Computed values

[DD-PBE0 on HSE06 geometries] HfO2 [Pca21], F on O's site next to F on O's site, charge +1, spin 1/2, on the O site with 3 Hf at a mean 2.10 Å and the O site with 3 Hf at a mean 2.10 Å, about C1 symmetry, nucleus: O with 4 Hf at 2.12 to 2.22 Å, 2.12 Å from the atom with the most spin (remark: this charge is never the stable one; the electron may be partly the host's own): isotropic ¹⁷O HFCC = -9.89 MHz, ¹⁷O dipolar hyperfine coupling T (A∥ = a_iso + 2T) = -7.75 MHz, nuclear quadrupole coupling constant of ¹⁷O = 0.90 MHz, Voronoi spin population of the atom = 0.098 electrons
[binary-encounter-Bethe (BEB) theory on Hartree-Fock orbitals with an ωB97M-V threshold] gaseous TeMePh, name: methyl(phenyl)tellurium (remark: not checked against measurements): total electron-impact ionization cross section at 8 eV = 0.192 Å², total electron-impact ionization cross section at 10 eV = 1.08 Å², total electron-impact ionization cross section at 12 eV = 2.55 Å², total electron-impact ionization cross section at 15 eV = 4.99 Å², total electron-impact ionization cross section at 20 eV = 9.31 Å², total electron-impact ionization cross section at 30 eV = 15.4 Å²
[r2SCAN] cubic Y2O3 [Ia-3], Mn on Y's site, on the Y site with 6 O neighbours at a mean 2.28 Å, net spin 3 μB at charge +1 and 4 μB at charge 0 (remark: from an extrapolated curve; such barriers missed their lab check, and real ones can be far lower): electron capture barrier Eb (classical, CCD, initial charge state q = +1) = 0.47 eV
[r2SCAN with half a core hole] a-InGaZnO4 (low density, 4.75 g/cc), O atom (neighbours Ga at 1.83 Å (which has 4 O), Ga at 1.87 Å (4 O), Zn at 2.06 Å (4 O)), defect-free, quenched sample 5, 1 eV broadening, energy scale calibrated to ZnO's measured peak (remark: not checked against measurements; a learned potential made the glass): O K-edge absorption cross section at the 1st of 2 peaks = 1.18 Mb, σ_abs at O K-edge peak 2 of 2 = 0.85 Mb
[HISS] near-interface Si vacancy, HfO2/SiO2 on (001) Si, 1.7 Å into the Si from interface 1, the upper (001) face of Si against SiO2, at a site bonded to 4 Si, Fermi level at the VBM of Si, against Si (remark: one site in one model; the defect moves or rebonds away from this site; not checked against measurements): defect formation energy in charge state +2 = 3.22 eV
[HSE06-D3(BJ)//r2SCAN+rVV10] (001) SnF4 surface, reaction Sn* + 4 F* + 2 Si(CH3)3(OCH3)(g) → Sn vacancy + SnF2(OCH3)2(g) + 2 SiF(CH3)3(g) at a top Sn atom (originally bonded to 6 F), 1.65 nm² cell (remark: r2SCAN+rVV10 missed its lab check on which materials etch): overall ΔE per removed atom = 3.46 eV
[r2SCAN on HSE06 geometries] C [Fd-3m], Nb on C's site, charge -1, spin 1, about Td symmetry, nucleus: C with 4 C at 1.52 to 1.54 Å, 5.07 Å from the atom with the most spin, mean of 12 alike: Voronoi spin population of the atom = 0.001 electrons
[PBEsol ΔSCF on r2SCAN+rVV10 geometries] pristine Ir(111), C atom (in C4H12N2Ti; bonded to 3 H and N; one of 4 alike) of the adsorbed product of the step Ti(NMe2)3* → Ti(NMe2)2* + NMe2* (earlier: Ti(NMe2)4 dissociates at its bond to NMe2), coverage 0.98 per nm² (remark: not checked against measurements; the product may have lower forms): core-level C 1s binding-energy shift (relative to C bonded to 3 H and N in gaseous Ti(NMe2)4, a mean over 8 such atoms, after adding the adsorbate-free surface's work function) = 0.09 eV